First-principles data

Fe7Al12 in P-1, (01-2) surface by r2SCAN meta-GGA => surface energy 1.74 J/m²
Ca1 Cu5 in P6/mmm, hexagonal by r2SCAN meta-GGA => shear modulus 45 GPa, Young's modulus 117 GPa
Al1 As1 Cd1 Se1 in Pmn2$_{1}$, orthorhombic, light: lamp, lifetime: 1, gap: HSE06, bands: semilocal by AMSET (on r²SCAN's bands) => mobility of electrons in the cell 563.2 cm²/(V s), mobility of holes in the cell 74.0 cm²/(V s)
Al12 Au1 Y4 in Im-3m, cubic by r2SCAN meta-GGA => formation energy -0.50 eV per atom
Cr8Rh in I4/mmm by r2SCAN meta-GGA => magnetic moment 0.00 μB per atom
Mg3 Mn1 S4 in P-43m, cubic, (210)-oriented surface by r2SCAN meta-GGA => surface energy 0.90 J/m²
Ba1 F7 Ga1 Mn1 in C2/c, monoclinic by r²SCAN+U => magnetic moment 0.00 μB per atom
Co3 Ga1 Nb2 in P6$_{3}$/mmc, hexagonal, (10-12)-oriented surface by r2SCAN meta-GGA => work function 3.95 eV